- a free-standing (110) film of 8 cation layers cut from monoclinic (P21/c) ZrO2, at +1.5% biaxial strain, bare: r²SCAN+rVV10 (remark: not checked against measurements) tension-positive in-plane stress of the strain-matched bulk in the direction of the 5.37 Å cell edge 3.51 GPa, σ_yy of the identically strained bulk (in-plane y ⊥ 5.37 Å lattice vector, tensile > 0) 5.79 GPa, absolute value of the bulk shear stress τ_xy at the film's strain (x along the 5.37 Å lattice vector, z along the film normal) 0.03 GPa, σ_surf along the 5.37 Å cell vector (tension-positive convention) -1.46 N/m, surface stress τ transverse to the 5.37 Å unit-cell edge (τ > 0 tensile) 1.44 N/m, magnitude of the shear component of the surface stress along the 5.37 Å axis 0.13 N/m